Si₂CN₄ [Aea2], La dopant on a C site
functional: r2SCAN meta-GGA
m_loc(La), q = +2, PAW-sphere projection: -0.01 Bohr magnetons
m_loc(La), q = -2, PAW-sphere projection: 0.01 Bohr magnetons